Calculated properties

DFT (r2SCAN) predicts that Ti5WCo4 (P4/mmm) has a magnetisation of 0.25 T and a spin polarisation at Fermi level of 40 %.
hybrid DFT (HSE06) gives MgV2O4 (P-1) a calculated least direct gap of 2.81 eV.
r2SCAN+rVV10 predicts that FrCl4F (C2/m) has an electron density of states mass of 5.8 m_e, an effective density of conduction states at 300 K of 3.5e+20 per cm³, a distance to the next conduction band of 1.49 eV, a hole mass of 4.3 m_e, a hole density of states mass of 8.5 m_e and an effective density of valence states at 300 K of 6.2e+20 per cm³.
DFT (r2SCAN) predicts that Mn2Co2RhIrAl2 (P-4m2) has a nearest neighbours (Co–Al) of 2.53 Å, a nearest neighbours (Rh–Al) of 2.53 Å, a nearest neighbours (Mn–Co) of 2.54 Å and a nearest neighbours (Mn–Ir) of 2.54 Å.